DFT results

| formula | case | theory | remark | static sublimation energy without vibrational contributions [kJ mol⁻¹] | Δ_subH at 298 K (approximated by static Δ_subE − 2RT) [kJ mol⁻¹] | D4 dispersion correction to the static sublimation energy [kJ mol⁻¹] |
|---|---|---|---|---|---|---|
| solid Zn(C11H22N2PS2)2 (C11H22N2PS2 has SMILES CC(C)P([S-])(=NC(=S)N1CCCC1)C(C)C) | molecular crystal, SG P21/c, 4 f.u./primitive cell, disordered structure treated as ordered | PBE0-D4//rev-vdW-DF2 | the same calculation in rev-vdW-DF2 missed its lab check on differences between like compounds | 183.6 | 178.6 | 200.9 |
| solid Sn(C5H10NS2)2(tBu)2 (C5H10NS2 has SMILES CC(C)N(C)C(=S)[S-]) | crystal of discrete molecules packed in P2/c, 2 f.u. in the primitive cell | PBE0-D4//rev-vdW-DF2 | the same calculation in rev-vdW-DF2 missed its lab check on differences between like compounds | 142.7 | 137.7 | 163.0 |
| solid C11H23ClGeN2 (SMILES CC(C)[N]1C(C(C)(C)C)=[N+](C(C)C)[Ge-]1[Cl]) | molecular crystal, SG C2/c, 4 f.u./primitive cell, disordered structure treated as ordered | r2SCAN-D4//rev-vdW-DF2 | the same calculation in rev-vdW-DF2 missed its lab check on differences between like compounds | 98.4 | 93.4 | 59.0 |
| solid Zr(C6H10NO)2(NEt2)2 (C6H10NO has SMILES CN=C(C)C=C(C)[O-]) | crystal of discrete molecules packed in C2/c, 2 f.u. in the primitive cell | r2SCAN-D4//rev-vdW-DF2 | the same calculation in rev-vdW-DF2 missed its lab check on differences between like compounds | 119.4 | 114.4 | 82.7 |